Calculated properties

crystal  case  theory  remark  result
bare Cu(110)  reaction Hf(NMe2)4 → Hf(NMe2)3* + NMe2* (Hf(NMe2)4 = tetrakis(dimethylamido)hafnium) at a full inhibitor layer of aniline (bound by aniline → C6H6N* + ½ H2; 3.7 per nm²), less one molecule per cell,, 1.08 nm² cell  r2SCAN+rVV10  -  reacting Hf-N distance at the transition state 3.76 Å; reacting N-Cu distance at the transition state 1.88 Å
clean W(110)  reaction [C6H6N]* + Hf(MeCp)2Me(OMe) → Me* + [C6H6N]Hf(MeCp)2(OMe)* (Hf(MeCp)2Me(OMe) = methoxo(methyl)bis(methylcyclopentadienyl)hafnium) at a full inhibitor layer of aniline (bound by aniline → C6H6N* + ½ H2; 2.7 per nm²), 1.48 nm² supercell  r2SCAN+rVV10  an unconfirmed saddle  reacting Hf-N distance at the transition state 5.17 Å; reacting Hf-C distance at the transition state 3.09 Å; reacting C-W distance at the transition state 3.57 Å; reacting N-W distance at the transition state 2.41 Å
clean, unfunctionalized surface of amorphous HfO2  reaction [C6H7N]* + HfCl4 → [C6H7N]·HfCl4* at a full inhibitor layer of aniline (bound by aniline → C6H6N* + H*; 1.7 per nm²), 1.19 nm² supercell  r2SCAN+rVV10  an unconfirmed saddle; one patch of a glass that a learned potential made  min of the two reacting Hf-N distances at the TS 2.59 Å; longer reacting Hf-N distance at the transition state 3.20 Å